Simulation summary

Cu$_3$Zn (#187), neutral vacancy on the Cu sublattice (V$_\text{Cu}$) (next to 9 Cu and 3 Zn), Zn-rich limit, 36-atom supercell | PET-OMAD-S (machine-learned potential) | formation energy: 1.09 eV
PdCu$_3$ (#123), neutral vacancy on the Pd sublattice (V$_\text{Pd}$), Pd-rich chemical potentials, 32 atoms per supercell, biaxial ε$_∥$ = -2% in (001) | DFT (PBEsol) | formation energy: 1.77 eV
ordered K$_{0.5}$Rb$_{0.5}$Au (#225), neutral vacancy on the Au sublattice (V$_\text{Au}$), 32-atom host supercell, chemical potentials taken from the elemental phases | SevenNet-l3i5 (machine-learned potential) | formation energy: 0.19 eV
HfZrTi$_2$O$_8$ (#3), neutral Cu interstitial defect (Cu$_\text{i}$), 36-atom host supercell, chemical potentials taken from the elemental phases | DFT (r2SCAN) (remark: doubtful: it includes the strain energy of another functional's geometry) | formation energy: 2.36 eV